Computed values

Compound & Symmetry & Method & Remark & Formation energy from the elements [eV per atom] \\
\hline
ordered Hf$_{0.5}$Zr$_{0.5}$NbGa & P4/nmm, #129 & GGA-PBEsol & - & -0.45 \\
Ga$_3$Al$_4$N$_3$As$_4$ & Imm2, #44 & OFR2 & doubtful: it includes the strain energy of another functional's geometry & -0.43 \\
ScNiZnAl & F$\bar{4}$3m, #216 & RPA@r2SCAN & - & -0.47 \\
MnFeGa & Pnma, #62 & r²SCAN & - & -0.17 \\